| crystal | case | theory | result |
|---|---|---|---|
| Si-substituted wurtzite Al0.75Sc0.25N (cation-site fraction 6.25%) with compensating cation vacancies (cation-site fraction 2.08%) | (0001) film at 0% biaxial strain, one quasi-random Al32Sc12Si3N48 cell | r2SCAN+rVV10 | mean qB(Al) 2.50 e; mean qB(Sc) 1.89 e; mean qB(Si) 3.13 e; mean qB(N) -2.33 e |
| AlN, layered hexagonal, buckling suppressed by constraint, Sc dopant on 16.7% of cation sites | stress-free, one quasi-random Al40Sc8N48 cell | r2SCAN+rVV10 | mean qB(Al) 2.52 e; mean qB(Sc) 1.88 e; mean qB(N) -2.41 e |